Calculated properties

Q: What does DFT-HSE06 give for Rb3LiI8 in Cm?
A: The calculated lowest direct bandgap is 1.897 eV.

Task: estimate the DFT-HSE06 result for BaAg2O2 in I41/amd.
Answer: calculated lowest direct bandgap 3.060 eV

Q: What does DFT-HSE06 give for KAsS2 in P-3m1, #164?
A: The calculated lowest direct bandgap is 2.385 eV and the 50th-percentile optical transition energy is 4.403 eV.

Task: estimate the GLLB-SC result for alpha-BeSO4 (P = 3 GPa).
Answer: calculated lowest direct bandgap 11.69 eV

Task: estimate the PBE0 result for K2BiIO6 in Fm-3m, #225.
Answer: calculated lowest direct bandgap 4.019 eV

Task: estimate the BLYP+U result for MgCrO4 in P2_1/c, #14 (in the MgMoO4 lattice).
Answer: calculated lowest direct bandgap 3.003 eV

Q: What does GLLB-SC give for Mg2HfO4 in Fd-3m (at 12 GPa)?
A: The calculated lowest direct bandgap is 8.526 eV.

Q: What does optB86b-vdW give for Ca2Sn in Fm-3m, #225 (in the Ca2Ge lattice)?
A: The calculated lowest direct bandgap is 0.468 eV.
Experiment gives unstrained Ca2Sn (Pnma) a band gap of 0.9 eV (298 K, from conductivity slope or optical absorption edge, not stated which).